First-principles data

With PBE, we obtain for PtReS4 (#10) (at 1 GPa) a D(E) averaged from about 0.2 eV below to about 0.2 eV above E_F of 0.541 states/eV per atom.

With PBE, we obtain for PtAg (#187) (+0.75% uniaxial strain along [0001]) a D(E) averaged from about 0.2 eV below to about 0.2 eV above E_F of 0.385 states/eV per atom and a ⟨v_F⟩ of 8.851 10⁵ m/s.

Calculations on NbSnSe2Te2 (P2/m) (-4.5% biaxial strain in the (001) plane, other dimensions held) with rev-vdW-DF2 yield a D(E) averaged from about 0.2 eV below to about 0.2 eV above E_F of 0.430 states/eV per atom, an energy difference ΔE with respect to the unstrained lattice of 33.78 meV per atom and an average in-plane stress (σ_xx + σ_yy)/2 (tensile > 0) of -4.913 GPa.

Calculations on NbRu2 (#227) with PBEsol yield a D(E) averaged from about 0.2 eV below to about 0.2 eV above E_F of 1.237 states/eV per atom.

With PBEsol, we obtain for Pb2HgSn2Te5 (P4mm) (at 4 GPa) a D(E) averaged from about 0.2 eV below to about 0.2 eV above E_F of 0.303 states/eV per atom.

With LDA, we obtain for CrCS (#31) (+1.6% biaxial strain in the (001) plane) a D(E) averaged from about 0.2 eV below to about 0.2 eV above E_F of 0.655 states/eV per atom, an energy difference ΔE with respect to the unstrained lattice of 4.854 meV per atom and an average in-plane stress (σ_xx + σ_yy)/2 (tensile > 0) of 4.396 GPa.

With PBEsol, we obtain for VHfSiN (#160) a D(E) averaged from about 0.2 eV below to about 0.2 eV above E_F of 0.639 states/eV per atom and a ⟨v_F⟩ of 3.310 10⁵ m/s.

Calculations on CoB (Pnma) (+2% uniaxial strain along [100]) with PBEsol (remark: doubtful) yield a D(E) averaged from about 0.2 eV below to about 0.2 eV above E_F of 0.230 states/eV per atom.